Calculated properties

Within HSE06, a N substitutional on O in orthorhombic hafnium oxide (HfO$_2$) (space group Pca2$_1$, orthorhombic) (4-coordinate O site, mean O–Hf bond length 2.18 Å, spin-only moments 0 μB (charge +7) and 1 μB (charge +6)) (remark: it has rearranged away from the named sites; a lower electronic state was found; one charge is never the lowest (negative U); an unsure charge correction; a lower structure may be missing; such values missed their lab check) is found to have a relaxation energy (charge +7, from the geometry of charge +6) of 2.66 eV and a relaxation energy (charge +6, from the geometry of charge +7) of 3.79 eV.